{"compound": "TiAl(101) on Ti-ended Ti2GaC(0001) (211 MAX structure)", "method": "r²SCAN+rVV10", "interfacial cleavage energy [J m-2]": 4.10, "adhesion energy Wad (capped at twice the metal's surface energy) [J m-2]": 4.09, "Young's contact angle [deg]": 0, "interfacial separation [Å]": 2.46}
{"compound": "Co (cobalt metal)", "space_group": "Fm-3m, no. 225", "system": "partner: MgO(001), face: (1 1 1)", "method": "r²SCAN", "work of adhesion to MgO(001) (r2SCAN) [J m-2]": 0.51, "r2SCAN wetting ratio Wa/Wc on MgO(001) substrates": 0.11, "interfacial excess energy per unit area in contact with MgO(001) at the r²SCAN level [J m-2]": 2.99}